Calculated properties

PET-OMat-S (machine-learned potential) predicts that ZrMo2Mn (space group F-43m) has a lowest optical phonon at the zone centre (negative if imaginary) of 200.2 cm⁻¹.

GGA-PBEsol gives V2Co4PtGeSi4 (space group I4mm) (pressure: 5 GPa) a volume of 11 Å³/atom.

MS-PBEl predicts that Mo3Si4C7 (space group R3m) (pressure: 10 GPa) (remark: doubtful: the average over energy may be far from the value at the Fermi level itself, and can even change the other way) has a density of states within about 0.4 eV of the Fermi level of 0.338 states/eV per atom.

LDA gives C4Br6 (space group C2/m) (remark: doubtful) an electron effective mass of 1.70 m_e.

HSE gives niobium diphosphide (space group C2/m) ((001)-plane biaxial strain: +2%) a volume of 16 Å³/atom.

SevenNet-l3i5 (machine-learned potential) predicts that BiNbSe4 (space group Pnna) has a volume of 28 Å³/atom.

GGA-PBEsol predicts that CrGaB2O6 (space group R-3) (+2.25% [0001] uniaxial strain, lateral dimensions fixed) has a magnetic moment of 0.3 μB/atom.

When Cs2UO4 (I4/mmm) is measured, the formation enthalpy is -458.9 kcal/mol. r²SCAN gives cesium monouranate (space group Cmmm) a formation energy of -2.7 eV/atom.

As measured, HgSe (zinc blende, F-43m) has an electron mass of 0.03 m_e. TASK gives mercuric selenide (space group P3_221) an electron effective mass of 0.52 m_e.

r²SCAN gives BeCd5S4Te2 (space group P3m1) an elastic constant C33 of 101.9 GPa, an elastic constant C44 of 14.07 GPa, a Poisson's ratio (Hill average) of 0.355, a longitudinal speed of sound in a polycrystal of 3.976 km/s, a transverse speed of sound in a polycrystal of 1.887 km/s and an elastic Debye temperature of 212.0 K.

r²SCAN gives Y2Ga2Se (space group R-3m) (-1.5% biaxial strain in the (0001) plane) a volume of 22 Å³/atom.

PBEsol+DMFT gives hcp ruthenium metal ((0001)-plane biaxial strain: -1.6%) a largest lasting moment of a d shell in the paramagnet of 0.069 μB, a largest instantaneous moment of a d shell of 1.578 μB and a mass enhancement of the quasiparticles of 1.179.

LDA gives Ti2NbAl9 (space group C2/m) ((001)-plane biaxial strain: +3%) a density of states within about 0.4 eV of the Fermi level of 0.362 states/eV per atom.

SevenNet-0 (machine-learned potential) gives W6NiGa (space group Pm-3) a volume of 15 Å³/atom.

v2-sregTM gives Y5P4Sb (space group R-3m) (-4.5% biaxial strain parallel to (10-10), zero out-of-plane strain) a density of states within about 0.2 eV of the Fermi level of 0.157 states/eV per atom.

GGA-PBEsol gives PuGa3 (space group Pm-3m) (remark: doubtful: the result may have an error that comes from the set-up or the analysis) a largest spin moment on one atom of 4.843 μB.